Calculated properties

compound & space group & theory & theoretical energy gap [eV] \\
\hline
Y$_3$FeInS$_7$ & #173 & HSE06 & 2.95 \\